First-principles data

compound; symmetry; case; measured; theory; result
HfNbCSn; P-3m1; -; -; DFT-PBEsol; D(E) averaged from about 0.2 eV below to about 0.2 eV above EF 0.354 states/eV per atom
InAl2GaAs2Sb2; Cm; -; -; DFT-PBEsol; ΔHf -0.18 eV/atom
Mn2Pt2Ni5; C2/m; -; -; MACE-MPA-0 (machine-learned potential); "VRH shear modulus G 70.38 GPa; VRH Young's modulus 185.4 GPa; Poisson's ratio νH in the Hill approximation 0.317; isotropic aggregate VP 4.777 km/s; polycrystalline shear wave velocity 2.474 km/s; Debye temperature from elastic constants 353.1 K"
C14H24CoN2O15P4; C2/c; -; -; rVV10; ΔHf -0.77 eV/atom
Ti6O; P-31c; -; -; DFT (r2SCAN); D(E) averaged from about 0.4 eV below to about 0.4 eV above EF 0.742 states/eV per atom
TiPt7; Fm-3m; -; -; EAM (force field); "VRH shear modulus G 55.19 GPa; VRH Young's modulus 154.3 GPa; elastic modulus C11 303.0 GPa; elastic modulus C12 226.7 GPa; elastic modulus C44 70.71 GPa; Poisson's ratio νH in the Hill approximation 0.398"
ordered Mg0.5Zn0.5Se; P4/mmm; -; -; DFT (r2SCAN); "D(E) averaged from about 0.2 eV below to about 0.2 eV above EF 0.238 states/eV per atom; average Fermi velocity 2.750 10⁵ m/s"
KAuS2O8; P-1; -; -; G0W0+BSE; "lowest direct exciton binding energy 2.628 eV; spectral position of the lowest-energy bright exciton 4.608 eV; 589 nm refractive index with excitonic contributions included 1.739"
TiP2O6F2; P-3; -; -; rev-vdW-DF2; V/N 13.1 Å³/atom
FrAgCu2S2; C2/m; -; -; DFT-PBEsol; "density ρ 5.089 g/cm³; average nearest-neighbor distance 2.427 Å; lattice parameter a 9.738 Å; unit cell dimension b 5.285 Å; lattice parameter c 6.622 Å; conventional unit cell angle β 91.37 deg"
CaLiGa3; I-4m2; -; -; DFT (LDA); V/N 18.3 Å³/atom
ordered Zr0.5Ti0.5O2; P2/c; -1% (010) biaxial strain; unstrained Zr0.5Ti0.5O2 (orthorhombic, Pbcn): density 5.15 g/cm³ (theoretical density from unit cell); DFT (r2SCAN); "lattice parameter a 4.858 Å; unit cell dimension b 5.250 Å; lattice parameter c 5.002 Å; density ρ 5.331 g/cm³; average nearest-neighbor distance 1.920 Å; shortest O nearest-neighbour distance 1.846 Å"
FeSbTe; P21/c; ε_[100] = +1.5%, uniaxial; unstrained FeSbTe (arsenopyrite type, P21/c): density 7.97 g/cm³ (298 K, X-ray density); hybrid DFT (HSE06); "lattice parameter a 6.528 Å; unit cell dimension b 6.333 Å; lattice parameter c 6.459 Å; density ρ 8.421 g/cm³; average nearest-neighbor distance 2.506 Å; shortest Fe nearest-neighbour distance 2.463 Å"
Na2GeSSe2; Cmc21; with the lattice vectors of Ag2GeSSe2; -; DFT (r2SCAN); "photon energy at which the absorption coefficient reaches 10 μm⁻¹ 2.662 eV; reflectance (589 nm) 17.77 %; 589 nm refractive index 2.458; Im(ñ) at 589 nm 0.001; 193 nm refractive index 2.215; Im(ñ) at 193 nm 1.698"
Ca4RhAg3; R-3m; -; -; hybrid DFT (HSE06); "elastic modulus C33 76.33 GPa; elastic modulus C44 19.99 GPa; Poisson's ratio νH in the Hill approximation 0.299; isotropic aggregate VP 3.737 km/s; polycrystalline shear wave velocity 2.002 km/s; Debye temperature from elastic constants 229.5 K"
Ti2Ir3Ni2Al3; P4mm; -; -; DFT (r2SCAN); D(E) averaged from about 0.2 eV below to about 0.2 eV above EF 0.630 states/eV per atom